Simulation summary

Calculations on AuInTe₂ (space group P3m1) with GGA-PBEsol (remark: doubtful) yield an electronic DOS in a window of about ±0.4 eV centered on the Fermi energy of 0.247 states/eV per atom.